1. wurtzite aluminum nitride (No. 186), Cr at the Al position (Cr_Al), charge +1, spin 1, about C3v symmetry, nucleus: Al with 4 N at 1.87 to 1.94 Å, 3.07 Å from the atom with the most spin, mean of 3 alike: DD-PBE0 on HSE06 geometries (remark: the isotropic part lacks core polarization) isotropic ²⁷Al hyperfine coupling a 8.07 MHz, axial ²⁷Al hyperfine coupling b (A∥ = a + 2b) 1.06 MHz
2. α-aluminium oxide (No. 167), complex formed by Zn at the Al position and Ge at the Al position (Zn_Al–Ge_Al), charge -1, spin 1/2, about C3 symmetry, nucleus: Al with 6 O at 1.83 to 1.99 Å, 2.82 Å from the atom with the most spin, mean of 3 alike: PBEsol on HSE06 geometries (remark: this charge is never the stable one; the isotropic part lacks core polarization) isotropic ²⁷Al hyperfine coupling a -3.30 MHz, axial ²⁷Al hyperfine coupling b (A∥ = a + 2b) 0.45 MHz